BEEF-vdW gives ZrMoS4 (Pmmn) an atomic volume of 21.7 Å3/atom.

HSE06 predicts that Ba3Pb3Sr2Ta4O18 (P-6) has a max. Γ phonon freq. (computed cell) of 825.9 cm-1 and an alloy formation enthalpy from the P63/m parent compounds Ba3SrTa2O9 and Pb3SrTa2O9 of 4.818 meV atom⁻¹.